DFT results

| Formula | Case | Theory | Remark | log10(r/s⁻¹) for barrier crossing per vacant site from the gas at 1 Torr and 25 °C | log10(r/s⁻¹) for barrier crossing per vacant site from the gas at 1 Torr and 250 °C | log10(r/s⁻¹) for barrier crossing per vacant site from the gas at 1 Torr and 600 °C | log10 of the elementary-step rate constant in s⁻¹ from the adsorbed state at T = 25 °C | log10 of the elementary-step rate constant in s⁻¹ from the adsorbed state at T = 250 °C | log10 of the elementary-step rate constant in s⁻¹ from the adsorbed state at T = 600 °C |
|---|---|---|---|---|---|---|---|---|---|
| α-cristobalite SiO2(101) at a single-silanol coverage of 4.9 groups/nm² | etch step (*O)3Si(OCH3) + H2O(g) → (*O)3Si(OH) + CH3OH(g) (H2O replacing OCH3), 1.63 nm² cell | transition-state theory on HSE06-D3(BJ)//r2SCAN+rVV10 with a CCSD(T) cluster correction | r2SCAN+rVV10 missed its lab check on barriers | -16.7 | -8.9 | -4.6 | -16.2 | -4.0 | 2.4 |